{"formula": "otherwise clean Si(001)-2×1, with its top layer of Ge", "case": "reaction SiH2* → SiH* + H* (decomposition of an adsorbed fragment; the group's H moves to a surface Ge atom that is bonded to its site) bridging neighbouring atoms of two dimers in one row (Ge and Ge), 2.36 nm² cell", "xc": "transition-state theory on rev-vdW-DF2//r²SCAN+rVV10", "remark": "r2SCAN+rVV10 missed its lab check on barriers; the reference surface relaxed to a lower form", "log10 of the rate constant in s⁻¹ at 400 °C": 5.0, "log10 of the rate constant in s⁻¹ at 600 °C": 6.9, "log10 of the rate constant in s⁻¹ at 800 °C": 8.1, "log10 of the rate constant in s⁻¹ at 1000 °C": 8.9}
{"formula": "hydrogen-passivated silicon (001) 2×1 surface having SB steps without rebonded edge atoms", "case": "reaction SiCl2(g) + H* → SiHCl2* (insertion in a surface bond) at a surface Si atom at a step's edge, A = 4.73 nm² per surface cell", "xc": "transition-state theory on ωB97M-V//r²SCAN+rVV10", "remark": "not checked against measurements", "log10 of the rate constant in s⁻¹ from the adsorbed state at 800 °C": 8.3, "log10 of the rate constant in s⁻¹ from the adsorbed state at 1000 °C": 8.9}